Relaxed structures from a DFT study of these cases:
- MoCl5 adsorbed on a full inhibitor layer of octylphosphonic acid (bound by OctPO3H2 + OH* → PC8H18O3* + H2O; 4.1 per nm²) on amorphous SiO2 with 4.1 OH per nm²
- the reaction [C8H17O3P]H* + MoCl5 → [C8H17O3P]MoCl4* + HCl at a full inhibitor layer of octylphosphonic acid (bound by OctPO3H2 + OH* → PC8H18O3* + H2O; 4.1 per nm²) on amorphous SiO2 with 4.1 OH per nm²
- MoCl5 adsorbed on a full inhibitor layer of octylphosphonic acid (bound by OctPO3H2 + OH* → PC8H18O3* + H2O; 4.1 per nm²), less one molecule per cell, on amorphous SiO2 with 4.1 OH per nm²
- the reaction O-H* + MoCl5 → O-MoCl4* + HCl at a full inhibitor layer of octylphosphonic acid (bound by OctPO3H2 + OH* → PC8H18O3* + H2O; 4.1 per nm²), less one molecule per cell, on amorphous SiO2 with 4.1 OH per nm²
- the reaction [C8H17O3P]H* + MoCl5 → [C8H17O3P]MoCl4* + HCl at a full inhibitor layer of octylphosphonic acid (bound by OctPO3H2 + OH* → PC8H18O3* + H2O; 4.1 per nm²), less one molecule per cell, on amorphous SiO2 with 4.1 OH per nm²

They can include metastable forms and reference structures, such as a clean host or a free molecule. Learned potentials proposed many of the starting structures, and made any amorphous part.

A slab (C48H114O72P6Si29), relaxed in r2SCAN+rVV10 with the first 34 atoms held:
269
Lattice="12.0481 0 0 -0.1842 12.0409 0 0 0 35" pbc="T T F"
H 6.495 8.504 6
H 1.397 2.37 6.221
H 5.891 4.253 6.189
H 11.44 11.547 6.236
O 0.269 11.591 6.618
O 0.771 2.226 6.933
O 8.161 3.645 7.092
H 10.633 4.226 7.212
Si 6.606 3.958 7.436
Si 6.571 8.685 7.449
Si 0.771 0.764 7.654
O 7.192 10.182 7.743
H 2.94 4.14 7.884
Si 9.444 3.98 8.027
O 5.941 2.668 8.147
O 7.549 7.546 8.092
O 5.076 8.57 8.086
O 2.237 0.405 8.21
O 6.488 5.182 8.481
O 9.145 0.083 8.704
O 11.695 0.874 8.784
O 9.067 5.368 8.81
O 3.884 10.753 8.875
O 9.703 2.679 8.951
Si 7.654 6.183 8.968
Si 7.948 10.878 9.001
Si 3.326 0.06 9.346
Si 10.2 1.178 9.301
Si 4.285 9.267 9.312
O 8.806 9.659 9.647
O 2.968 8.441 9.835
O 6.863 11.426 10.101
O 5.329 9.28 10.562
O 2.308 11.819 10.685
Si 2.989 4.295 9.331
O 2.929 5.886 9.491
O 4.47 1.172 9.667
Si 5.36 2.531 9.686
O 4.373 3.765 9.976
O 1.788 3.556 10.134
O 7.346 6.427 10.546
Si 2.824 7.031 10.596
O 10.284 1.071 10.906
O 6.471 2.652 10.902
Si 9.217 9.473 11.204
O 1.392 6.86 11.34
O 10.72 9.977 11.427
O 11.703 3.235 11.524
O 4.137 7.016 11.563
O 9.005 3.169 11.744
Si 1.272 3.314 11.654
O 8.998 7.978 11.74
Si 7.112 11.462 11.69
Si 10.413 2.354 11.896
Si 4.95 8.393 11.905
Si 7.664 7.08 11.994
Si 1.992 0.31 12.122
Si 7.579 2.463 12.088
O 8.257 10.42 12.082
O 7.824 0.865 12.153
O 1.958 1.939 12.221
O 0.292 11.861 12.294
O 6.395 7.994 12.505
O 1.619 4.6 12.595
O 5.822 11.08 12.59
Si 11.455 10.595 12.72
Si 1.109 6.138 12.776
O 3.897 9.206 12.841
O 7.951 6.063 13.203
O 0.335 9.382 13.233
O 11.616 6.178 13.323
O 2.696 11.602 13.262
O 10.642 1.832 13.396
O 7.336 2.821 13.687
O 1.867 7.16 13.807
O 10.398 11.198 13.813
Si 3.287 10.242 13.928
Si 5.876 11.175 14.212
Si 10.373 0.645 14.44
Si 1.092 8.497 14.358
O 6.266 0.669 14.517
O 4.054 4.856 14.484
O 7.129 10.235 14.704
H 3.13 4.669 14.809
Si 7.938 6.36 14.838
Si 11.064 6.664 14.795
O 9.528 7.039 14.806
Si 7.453 1.688 14.862
O 6.3 5.72 14.912
O 2.239 9.49 14.916
O 4.523 10.655 14.878
O 8.863 0.886 14.988
O -0.074 7.929 15.326
O 7.299 7.83 15.444
O 1.657 4.509 15.503
O 11.488 0.846 15.612
P 4.985 5.397 15.614
H 4.441 7.721 15.655
H 9.781 9.472 15.665
O 11.358 5.478 15.894
P 7.454 9.281 15.892
O 8.43 5.26 16.004
H 3.155 6.707 16.275
C 4.236 6.875 16.318
O 7.048 2.151 16.385
P 0.559 4.695 16.474
C 9.064 9.682 16.458
H 9.064 10.765 16.613
O 5.147 4.377 16.73
H 4.679 2.877 16.834
H 2.134 0.124 17.041
P 11.844 0.169 17.009
O 4.636 1.885 17.024
H 10.926 3.399 16.99
O 11.952 3.376 16.972
O 6.411 9.493 17.001
O 11.626 10.741 16.998
O 9.459 3.298 17.139
O 5.969 11.906 17.149
H 6.184 10.49 17.159
P 6.06 1.336 17.346
H 1.583 1.787 17.26
P 8.668 4.557 17.362
H 6.435 4.377 17.464
C 1.401 0.755 17.552
H 3.811 9.142 17.614
H 10.298 1.597 17.686
H 1.509 6.516 17.708
C 4.688 7.173 17.748
H 10.485 8.757 17.733
H 5.762 7.373 17.752
H 8.901 7.989 17.8
C 9.414 8.954 17.763
O 10.732 0.774 17.979
O 7.283 4.391 18.049
C 1.101 5.534 17.964
H 10.333 6.125 18.138
H 3.056 4.619 18.161
H 4.545 6.28 18.362
C 3.941 8.358 18.367
C 9.504 5.577 18.585
H 0.225 5.708 18.595
H 2.929 8.035 18.641
C 2.121 4.676 18.725
H 1.742 3.65 18.801
H 8.194 0.407 18.915
H 8.779 6.31 18.947
H 9.5 10.778 18.851
C 6.476 1.702 19.039
H 8.576 2.111 18.965
C 9.067 9.784 18.994
C 1.499 0.558 19.075
H 7.98 9.915 19.058
H 3.343 11.888 19.109
H 6.231 2.734 19.293
H 5.461 9.597 19.252
H 0.881 11.628 19.342
C 7.919 1.353 19.39
H 3.379 1.572 19.364
H 10.745 4.005 19.399
C 2.922 0.609 19.617
H 5.785 1.052 19.584
H 0.881 1.313 19.575
C 4.637 8.962 19.591
C 9.965 4.691 19.749
H 11.433 8.256 19.694
H 11.553 9.985 19.867
H 9.131 4.059 20.076
C 2.372 5.205 20.131
H 2.68 6.255 20.08
H 5.881 7.267 20.065
H 3.935 9.626 20.111
C 11.117 9.092 20.331
C 9.597 9.22 20.309
H 4.407 4.582 20.484
H 9.135 8.25 20.531
H 11.293 6.145 20.633
C 5.203 7.955 20.585
H 10.015 0.165 20.663
H 1.425 5.192 20.685
H 10.211 1.887 20.844
H 3.209 3.335 20.788
C 8.162 1.24 20.888
C 3.41 4.407 20.91
C 10.476 5.481 20.944
H 4.4 7.332 20.999
H 1.636 9.402 21.049
C 2.973 0.381 21.126
H 9.287 9.891 21.122
H 4.785 11.617 21.144
C 9.635 1.031 21.216
H 1.335 7.686 21.173
H 7.57 0.41 21.294
H 9.682 6.139 21.317
H 6.699 9.324 21.302
H 7.799 2.146 21.395
H 2.27 11.485 21.367
H 4.886 1.288 21.512
H 2.404 1.171 21.637
C 4.387 0.329 21.692
H 11.723 3.893 21.687
C 1.159 8.642 21.68
C 5.972 8.615 21.722
C 11.707 8.908 21.722
H 7.379 7.016 21.969
C 10.957 4.58 22.072
H 11.201 8.084 22.24
H 5.288 9.213 22.339
H 11.509 9.806 22.322
H 10.127 3.945 22.409
C 3.411 4.738 22.398
H 11.682 12.031 22.44
H 3.56 5.815 22.534
C 6.706 7.61 22.601
C 9.906 0.846 22.702
H 11.867 1.719 22.699
H 2.414 4.518 22.805
H 4.363 2.893 22.909
H 5.458 4.263 22.884
H 0.343 5.935 22.915
C 11.392 0.787 23.028
H 5.98 6.901 23.016
H 2.897 8.447 22.976
C 1.821 8.625 23.051
H 9.229 11.971 23.054
C 4.444 0.013 23.179
C 4.45 3.949 23.187
H 6.284 11.328 23.182
H 9.447 1.669 23.266
C 11.522 5.355 23.252
H 8.247 8.951 23.323
H 3.79 11.078 23.361
H 6.319 0.987 23.575
H 10.779 6.088 23.585
H 1.676 9.579 23.566
C 5.859 0.006 23.743
H 3.841 0.743 23.733
H 1.397 7.844 23.687
C 7.498 8.262 23.725
H 0.527 3.661 24.044
H 8.02 7.522 24.335
H 1.454 11.829 24.258
C 11.932 4.466 24.419
H 6.843 8.836 24.385
C 11.682 0.571 24.507
H 1.58 1.524 24.527
C 4.304 4.068 24.702
C 1.123 0.573 24.816
H 11.04 3.974 24.828
H 3.916 6.211 24.793
H 11.053 11.662 24.827
H 3.29 3.755 24.982
H 5.604 5.769 25.042
H 11.181 1.353 25.088
H 1.54 5.636 25.126
H 4.984 3.358 25.184
C 4.574 5.466 25.245
C 5.714 11.704 25.225
H 5.274 10.721 25.409
C 0.615 5.212 25.532
H 11.606 7.115 25.466
H 6.735 11.691 25.61
H 5.328 0.39 25.81
H 1.323 0.416 25.877
C 11.838 6.32 26.177
H 0.922 4.494 26.3
H 4.423 5.508 26.325
H 10.89 5.931 26.559
H 0.324 6.774 27.012

A slab (C48H114O72P6Si29), relaxed in r2SCAN+rVV10 with the first 34 atoms held:
269
Lattice="12.0481 0 0 -0.1842 12.0409 0 0 0 35" pbc="T T F"
H 6.495 8.504 6
H 1.397 2.37 6.221
H 5.891 4.253 6.189
H 11.44 11.547 6.236
O 0.269 11.591 6.618
O 0.771 2.226 6.933
O 8.161 3.645 7.092
H 10.633 4.226 7.212
Si 6.606 3.958 7.436
Si 6.571 8.685 7.449
Si 0.771 0.764 7.654
O 7.192 10.182 7.743
H 2.94 4.14 7.884
Si 9.444 3.98 8.027
O 5.941 2.668 8.148
O 7.549 7.546 8.092
O 5.076 8.57 8.086
O 2.237 0.405 8.21
O 6.488 5.182 8.481
O 9.145 0.083 8.704
O 11.695 0.874 8.784
O 9.067 5.368 8.81
O 3.884 10.753 8.875
O 9.703 2.679 8.951
Si 7.654 6.183 8.968
Si 7.948 10.878 9.001
Si 3.326 0.06 9.346
Si 10.2 1.178 9.301
Si 4.285 9.267 9.312
O 8.806 9.659 9.647
O 2.968 8.441 9.835
O 6.863 11.426 10.101
O 5.329 9.28 10.562
O 2.308 11.819 10.685
Si 3.011 4.296 9.328
O 2.988 5.892 9.482
O 4.468 1.173 9.662
Si 5.365 2.525 9.685
O 4.391 3.77 9.978
O 1.814 3.57 10.139
O 7.337 6.412 10.548
Si 2.799 7.029 10.579
O 10.287 1.079 10.901
O 6.474 2.641 10.895
Si 9.206 9.465 11.205
O 1.342 6.824 11.253
O 11.698 3.268 11.441
O 10.712 9.956 11.424
Si 1.26 3.318 11.645
O 4.093 7.026 11.604
O 8.999 3.201 11.684
O 8.992 7.966 11.726
Si 7.115 11.48 11.698
Si 10.411 2.398 11.846
Si 4.952 8.411 11.911
Si 7.67 7.063 11.996
Si 1.976 0.3 12.122
O 7.857 0.878 12.143
Si 7.596 2.475 12.069
O 8.224 10.396 12.08
O 1.919 1.93 12.211
O 0.29 11.819 12.282
O 6.383 7.968 12.496
O 1.58 4.608 12.592
O 5.831 11.172 12.64
Si 1.03 6.139 12.708
Si 11.42 10.584 12.729
H 4.429 5.589 12.855
O 3.939 9.236 12.861
O 7.945 6.069 13.222
O 10.653 1.908 13.346
O 11.551 6.163 13.265
O 0.222 9.365 13.337
O 2.674 11.593 13.269
O 4.51 4.819 13.447
O 7.373 2.852 13.661
O 1.809 7.177 13.693
O 10.335 11.247 13.741
Si 3.287 10.248 13.95
Si 5.875 11.272 14.267
Si 10.408 0.699 14.369
Si 1.049 8.459 14.39
O 6.273 0.758 14.642
Si 11.015 6.568 14.776
O 9.512 7.072 14.774
O 7.127 10.349 14.776
O 8.913 0.93 14.936
Si 7.519 1.754 14.866
P 4.949 5.135 14.93
O 6.264 5.905 14.916
Si 7.913 6.461 14.862
O 2.253 9.427 14.89
O 4.506 10.73 14.899
H 3.743 7.147 15.061
O 11.603 0.877 15.448
O -0.034 7.743 15.366
O 7.316 7.959 15.419
H 9.794 9.528 15.525
O 5.06 3.832 15.666
O 11.107 5.267 15.742
H 2.8 5.784 15.678
C 3.787 6.258 15.695
H 2.275 0.722 15.805
O 1.087 3.7 15.848
P 7.509 9.376 15.932
O 8.299 5.518 16.203
O 7.337 2.291 16.407
C 9.169 9.778 16.383
O -0.041 10.638 16.432
H 9.176 10.869 16.48
P 0.2 0.051 16.641
H 4.871 2.534 16.614
P -0.058 4.256 16.581
C 1.874 0.66 16.822
H 6.027 4.236 16.834
O 10.937 3.174 17.053
C 4.195 6.643 17.117
H 5.244 6.956 17.129
H 3.481 8.681 17.134
O 6.506 9.544 17.099
H 1.867 1.691 17.187
H 3.511 11.628 17.189
O 5.031 1.795 17.264
H 6.439 10.54 17.344
O 6.615 12.01 17.319
P 6.535 1.425 17.49
H 10.092 3.588 17.492
H 2.285 7.507 17.635
H 10.795 9.274 17.614
O 6.472 4.551 17.681
P 7.931 5.107 17.664
C 3.349 7.763 17.714
H 9.525 8.069 17.669
C 9.714 9.145 17.668
H 2.086 10.76 17.702
C 2.549 11.752 17.688
H 11.179 1.496 17.768
H 4.13 5.76 17.762
H 0.853 6.099 17.777
O 11.378 0.539 17.881
C 0.385 5.154 18.069
O 8.962 4.171 18.199
H 7.259 7.337 18.302
H 2.268 4.172 18.421
H 11.506 5.4 18.601
H 9.199 10.911 18.745
C 7.772 6.5 18.786
C 1.321 4.326 18.949
C 9.185 9.829 18.924
C 3.009 0.174 19.114
H 3.527 1.138 19.085
C 6.995 1.922 19.142
H 0.891 3.328 19.102
H 8.776 6.829 19.06
H 8.137 9.564 19.104
H 8.063 2.148 19.163
C 3.71 7.995 19.179
H 4.62 8.605 19.243
H 6.47 2.849 19.374
H 3.54 11.502 19.546
H 3.97 7.028 19.631
H 2.365 9.62 19.681
H 1.214 1.158 19.824
H 5.98 5.808 19.765
H 5.648 0.382 19.862
H 1.685 8.027 19.888
C 7.006 6.062 20.044
C 2.604 8.611 20.026
H 11.054 9.743 19.999
H 0.976 11.46 19.97
H 7.156 12.027 20.026
C 1.827 0.285 20.072
C 6.622 0.804 20.123
H 1.932 5.988 20.169
C 9.989 9.559 20.192
C 1.569 4.965 20.306
H 7.454 5.146 20.438
H 9.903 8.504 20.481
H 3.546 4.197 20.685
H 6.494 8.031 20.703
H 0.614 5.05 20.841
H 9.721 11.505 21.025
C 6.976 7.14 21.123
H 2.251 3.139 21.207
C 2.557 4.19 21.164
C 9.508 10.47 21.319
H 7.998 7.441 21.378
H 8.415 10.393 21.386
C 2.315 0.379 21.514
C 2.969 8.624 21.507
H 3.121 1.124 21.581
C 6.557 1.282 21.566
H 5.786 2.059 21.651
H 3.711 9.411 21.702
H 7.504 1.755 21.848
H 3.475 7.682 21.75
H 2.599 11.466 21.786
H 5.443 5.994 22.117
H 5.203 11.611 22.111
H 1.04 8.015 22.223
H 1.288 9.748 22.245
H 0.331 0.132 22.323
H 8.609 5.112 22.268
H 0.939 1.769 22.42
C 6.235 6.703 22.395
C 1.783 8.791 22.446
C 6.234 0.138 22.518
C 1.234 0.718 22.532
H 2.977 5.794 22.533
H 6.896 11.481 22.548
C 2.664 4.744 22.578
H 11.188 10.132 22.639
H 7.258 4.08 22.705
C 10.095 10.201 22.701
H 5.72 7.567 22.828
H 9.803 8.063 22.778
H 4.615 3.934 23.004
H 1.668 4.749 23.038
H 10.279 3.328 23.068
C 7.926 4.863 23.089
C 9.546 8.948 23.371
H 8.451 9.006 23.373
H 9.883 11.06 23.351
H 8.948 2.271 23.533
H 3.284 2.932 23.548
C 3.622 3.973 23.471
C 7.114 6.089 23.486
C 5.888 0.575 23.933
H 5.019 1.243 23.899
C 9.581 3.094 23.876
H 7.804 6.857 23.853
C 2.191 8.707 23.91
C 1.678 0.463 23.968
H 2.665 0.913 24.127
H 2.606 7.722 24.143
H 2.96 9.448 24.143
H 1.633 11.427 24.111
C 8.744 4.31 24.25
H 6.477 5.826 24.339
H 4.649 10.797 24.343
H 6.709 1.168 24.358
H 9.399 5.103 24.63
H 1.35 8.883 24.583
H 10.162 2.731 24.724
H 4.113 5.602 24.777
H 11.142 8.679 24.812
C 10.053 8.769 24.795
C 5.4 11.429 24.836
H 11.754 0.57 24.857
H 0.605 2.085 24.92
C 3.748 4.572 24.866
H 6.299 10.805 24.932
C 0.7 0.999 25.003
H 8.071 4.054 25.077
H 5.663 3.665 25.325
H 2.753 4.641 25.319
H 9.639 7.875 25.265
H 9.783 9.628 25.415
C 4.671 3.771 25.772
H 4.28 2.764 25.935
H 1.019 0.766 26.021
H 4.16 0.355 26.115
C 4.893 11.805 26.22
H 3.866 9.94 26.623
H 5.806 0.417 26.712
H 4.792 4.245 26.748
C 4.615 10.586 27.089
H 5.521 9.99 27.228
H 4.245 10.866 28.076

A slab (C48Cl5H114MoO72P6Si29, net moment 1 μB), relaxed in r2SCAN+rVV10 with the first 34 atoms held:
275
Lattice="12.0481 0 0 -0.1842 12.0409 0 0 0 35" pbc="T T F"
H 6.495 8.504 6
H 1.397 2.37 6.221
H 5.891 4.253 6.189
H 11.44 11.547 6.236
O 0.269 11.591 6.618
O 0.771 2.226 6.933
O 8.161 3.645 7.092
H 10.633 4.226 7.212
Si 6.606 3.958 7.436
Si 6.571 8.685 7.449
Si 0.771 0.764 7.654
O 7.192 10.182 7.743
H 2.94 4.14 7.884
Si 9.444 3.98 8.027
O 5.941 2.668 8.148
O 7.549 7.546 8.092
O 5.076 8.57 8.086
O 2.237 0.405 8.21
O 6.488 5.182 8.481
O 9.145 0.083 8.704
O 11.695 0.874 8.784
O 9.067 5.368 8.81
O 3.884 10.753 8.875
O 9.703 2.679 8.951
Si 7.654 6.183 8.968
Si 7.948 10.878 9.001
Si 3.326 0.06 9.346
Si 10.2 1.178 9.301
Si 4.285 9.267 9.312
O 8.806 9.659 9.647
O 2.968 8.441 9.835
O 6.863 11.426 10.101
O 5.329 9.28 10.562
O 2.308 11.819 10.685
Si 2.994 4.291 9.335
O 2.96 5.888 9.485
O 4.47 1.172 9.665
Si 5.363 2.528 9.681
O 4.38 3.765 9.98
O 1.801 3.568 10.16
O 7.36 6.412 10.557
Si 2.794 7.028 10.585
O 10.299 1.071 10.907
O 6.496 2.659 10.867
Si 9.214 9.481 11.204
O 1.353 6.822 11.294
O 10.714 9.993 11.416
O 11.719 3.229 11.536
O 4.106 7.011 11.59
O 9.035 3.17 11.746
Si 1.283 3.308 11.681
O 9.007 7.983 11.732
Si 7.11 11.483 11.69
Si 10.435 2.341 11.918
Si 4.961 8.399 11.894
Si 7.692 7.072 12.006
Si 1.991 0.29 12.133
O 7.839 0.882 12.146
Si 7.596 2.481 12.058
O 8.217 10.399 12.076
O 1.957 1.92 12.228
O 0.311 11.806 12.35
O 6.383 7.955 12.495
O 1.629 4.602 12.619
O 5.802 11.162 12.587
Si 1.064 6.132 12.754
O 3.939 9.223 12.823
Si 11.417 10.569 12.751
H 4.402 5.775 12.973
O 7.979 6.116 13.256
O 11.593 6.091 13.34
O 0.209 9.3 13.286
O 2.718 11.59 13.26
O 10.67 1.816 13.418
O 7.291 2.895 13.625
O 4.456 5.061 13.638
O 1.817 7.177 13.746
O 10.286 11.218 13.732
Si 3.305 10.228 13.921
Si 5.846 11.293 14.207
Si 10.295 0.632 14.436
Si 1.035 8.494 14.424
O 6.167 0.796 14.525
O 7.151 10.435 14.702
Si 7.391 1.793 14.828
Si 11.08 6.529 14.847
O 9.578 7.04 14.811
O 8.78 0.966 14.914
Si 7.99 6.502 14.908
O 2.304 9.4 14.86
O 4.53 10.684 14.876
O 6.481 5.71 15.039
P 4.983 5.414 15.074
H 4.514 7.724 15.073
O 7.32 8.019 15.289
O 0.004 7.719 15.412
H 3.112 6.782 15.518
H 9.826 9.582 15.477
O 11.257 0.626 15.748
O 0.359 3.081 15.711
C 4.18 6.884 15.692
H 2.243 0.638 15.788
P 7.521 9.434 15.83
O 0.117 10.375 15.794
O 11.162 5.274 15.874
O 4.756 4.232 15.971
H 2.09 5.174 16.222
O 7.061 2.344 16.342
C 9.166 9.813 16.313
H 4.588 2.684 16.431
H 9.164 10.902 16.445
O 8.369 5.815 16.47
P 0.027 11.676 16.481
P 0.044 4.213 16.592
C 1.756 0.472 16.752
O 4.679 1.793 16.867
H 3.949 9.211 16.856
H 5.923 4.504 17.018
O 6.529 9.6 16.996
H 1.525 1.467 17.137
C 1.512 5.074 17.145
O 6.435 0.009 17.208
C 4.478 7.174 17.165
H 6.35 10.594 17.212
H 3.431 11.564 17.226
P 6.138 1.462 17.333
H 5.554 7.294 17.283
H 1.27 6.08 17.492
H 9.387 8.073 17.562
C 3.796 8.458 17.629
C 9.634 9.134 17.599
H 10.723 9.178 17.584
H 10.313 2.4 17.744
H 2.71 8.303 17.682
C 2.47 11.699 17.72
H 3.31 4.089 17.78
O 6.487 4.706 17.831
H 4.187 6.319 17.782
O 11.282 3.748 17.872
P 7.853 5.43 17.866
H 2.066 10.69 17.86
O 11.469 11.488 17.926
Cl 9.457 1.45 18.129
H 11.052 0.166 18.208
C 2.318 4.279 18.191
H 1.87 3.295 18.357
H 7.112 7.627 18.441
O 8.865 4.509 18.549
H 9.178 10.887 18.744
Cl 11.103 6.444 18.892
C 9.124 9.803 18.874
H 4.232 10.105 18.934
H 2.83 1.394 18.998
C 6.332 2.022 19.024
C 7.619 6.814 18.96
C 4.311 9.014 18.96
H 8.064 9.586 19.045
C 2.878 0.305 19.098
H 7.124 2.766 19.075
H 5.382 8.807 19.055
H 8.614 7.174 19.213
H 5.399 2.538 19.262
H 3.903 0.09 19.425
H 2.724 6.029 19.373
C 2.473 4.977 19.537
Mo 10.531 4.345 19.673
H 4.498 4.355 19.787
H 10.996 9.426 19.846
H 5.882 12.031 19.784
H 0.896 0.064 19.923
C 6.594 0.912 20.049
H 7.66 0.664 20.05
H 1.527 4.979 20.085
H 2.522 8.707 20.119
C 9.931 9.414 20.102
C 6.875 6.385 20.244
H 5.822 6.668 20.161
C 3.601 8.524 20.211
C 1.746 11.894 20.207
Cl 11.927 2.621 20.289
H 6.885 5.296 20.35
H 3.711 7.441 20.314
H 1.808 10.803 20.313
H 3.319 3.228 20.435
C 3.562 4.295 20.357
H 9.71 8.38 20.382
Cl 8.912 3.423 21.061
H 10.211 11.27 21.139
H 4.13 10.282 21.336
C 9.687 10.319 21.304
C 6.167 1.358 21.444
H 2.233 1.607 21.411
H 8.621 10.569 21.366
C 2.228 0.518 21.547
H 5.073 1.421 21.482
H 8.584 6.755 21.481
C 7.51 6.982 21.495
H 7.432 8.077 21.479
C 4.13 9.192 21.472
H 6.534 2.373 21.635
H 5.181 8.907 21.622
Cl 11.211 5.343 21.655
H 4.198 5.865 21.693
C 3.811 4.842 21.758
H 3.242 0.254 21.875
H 11.349 8.088 21.855
H 0.173 9.576 22.115
H 4.614 4.25 22.21
H 0.214 0.282 22.268
H 1.869 5.58 22.305
H 6.198 11.437 22.31
C 6.677 0.43 22.536
H 7.775 0.443 22.528
C 11.452 8.927 22.547
C 1.237 0.166 22.649
H 2.082 3.868 22.595
H 2.294 9.192 22.569
C 10.132 9.688 22.627
C 2.589 4.839 22.669
H 6.929 5.321 22.69
C 3.32 8.838 22.71
C 6.927 6.414 22.78
H 3.25 7.748 22.793
H 5.876 6.707 22.89
H 1.161 11.151 22.917
H 9.359 8.989 22.966
H 10.202 10.463 23.4
H 1.268 2.067 23.642
H 8.773 6.68 23.845
H 0.756 7.788 23.816
H 5.081 0.746 23.943
C 6.178 0.803 23.924
C 1.396 1.012 23.904
C 11.901 8.397 23.9
H 3.96 10.508 23.936
H 9.376 4.505 24.015
C 7.702 6.823 24.027
C 3.894 9.418 23.993
H 6.427 1.851 24.132
C 2.907 5.135 24.135
H 3.435 6.094 24.205
H 7.567 7.896 24.204
H 4.903 9.036 24.177
H 2.421 0.91 24.28
H 4.708 3.925 24.348
H 11.122 7.774 24.348
H 6.95 4.094 24.42
H 11.425 0.752 24.643
H 0.062 9.213 24.599
H 1.966 5.268 24.678
H 3.221 3.091 24.79
C 3.734 4.055 24.822
H 6.389 10.908 24.771
H 3.28 9.166 24.861
H 7.845 0.04 25.046
C 0.405 0.636 24.996
H 9.165 3.099 25.046
C 9.018 4.181 24.994
C 6.57 11.961 25.02
C 7.554 4.544 25.214
C 7.286 6.05 25.278
H 0.349 11.635 25.301
H 6.217 6.214 25.462
H 9.657 4.641 25.752
H 0.525 1.26 25.883
H 3.915 4.302 25.87
H 7.199 4.09 26.145
H 7.815 6.464 26.143
H 5.088 0.103 26.36
C 6.178 0.214 26.398
H 6.368 1.264 26.651
H 6.355 10.3 27.257
C 6.567 11.349 27.479
H 7.651 11.458 27.546
H 6.147 11.574 28.46
